Task: estimate the r²SCAN result for cubic Ra2CeOsO6 (space group Fm-3m).
Answer: magnetic moment 0.00 Bohr magnetons per atom

Q: What does r²SCAN give for tetragonal ScSbO4 (space group I4_1md)?
A: The magnetic moment is 0.00 Bohr magnetons per atom.

Task: estimate the r²SCAN result for orthorhombic MnNi12Ge2Si10 (space group Pmmm).
Answer: largest local moment 3.55 Bohr magnetons, net magnetization 0.00 T, absolute DOS spin polarization at E_F 0.00 % and energy by which FM order is favored over the best competing order -39 meV per magnetic atom

Q: What does LAK give for monoclinic LaBiO3 (space group C2/m)?
A: The ΔH_f is -2.53 eV/atom.